Computed values

trigonal Nb2SnO6 [P-3m1], at 4 GPa by PBE0@PBE → calculated direct band gap 2.977 eV
BiInSe3, ultrathin sheet, +2.4% uniaxial strain in its plane, at right angles to a shortest lattice vector by GGA-PBE → calculated direct band gap 0.793 eV